{"formula": "tetragonal Fe5Ni7", "sg": "P4/mmm", "case": "(113) face", "xc": "r²SCAN", "remark": "on (113), next to Fe and Ni", "r2SCAN final-state (FS) energy of H2S split into neighbouring adsorbates [eV]": -2.21}